Simulation summary

Compound  Space group  Method  Hole mass (along a) [m_e]  Hole mass (along c) [m_e]  Hole mass (along b) [m_e]
Li₂SrPH  Cmcm  r²SCAN  0.36  0.58  2.1